First-principles data

- NbVRu2 in P4/mmm, (110) facet, film thickness 8.2 Å: LDA density of states within about 0.2 eV of the Fermi energy 1.101 states/eV per atom
- Fe3GaAl2 in P4/mmm, (110) facet, film thickness 8.1 Å: PBEsol density of states within about 0.2 eV of the Fermi energy 0.923 states/eV per atom, spin polarisation of the electronic states near the Fermi level -55.02 %, maximum site-projected spin moment 2.069 Bohr magnetons
- HfMoSi in P-62m, (10-10) facet, film thickness 6.1 Å: PBEsol density of states within about 0.2 eV of the Fermi energy 0.996 states/eV per atom
- TiTa4W5 in P4/mmm, (110) facet, film thickness 6.8 Å: HSE06 density of states within about 0.2 eV of the Fermi energy 0.760 states/eV per atom
- Mg5NiZn4 in P4/mmm, (110) facet, film thickness 6.7 Å: PBEsol (remark: doubtful) density of states within about 0.2 eV of the Fermi energy 0.453 states/eV per atom
- Y2Ni2Sn, (010)-cut slab, about 11 Å thick, with platinum in place of the outermost nickel: r2SCAN density of states within about 0.2 eV of the Fermi energy 0.600 states/eV per atom
- Au3Ag8 in C2/m, (100) facet, film thickness 8.7 Å: r2SCAN+SOC (remark: doubtful) density of states within about 0.2 eV of the Fermi energy 0.283 states/eV per atom
- SrIrRh2Ga4 in R-3m: BLYP density of states within about 0.2 eV of the Fermi energy 0.411 states/eV per atom
- beta-LiSn in I41/amd, (001) surface, 10.7 Å film: r2SCAN (remark: doubtful) density of states within about 0.2 eV of the Fermi energy 0.416 states/eV per atom
- TiRuRhZn in F-43m: HSE06 density of states within about 0.2 eV of the Fermi energy 0.492 states/eV per atom, Fermi velocity averaged over the Fermi surface 5.518 10⁵ m/s
- SrAg2Bi2 in P4/nmm: SG4 density of states within about 0.2 eV of the Fermi energy 0.277 states/eV per atom
- TiTaO4, (010)-cut slab, approximately 11 Å thick, indexed in the unit cell of the ordered structure: r2SCAN density of states within about 0.2 eV of the Fermi energy 0.298 states/eV per atom, spin polarisation of the electronic states near the Fermi level 99.62 %, maximum site-projected spin moment 0.733 Bohr magnetons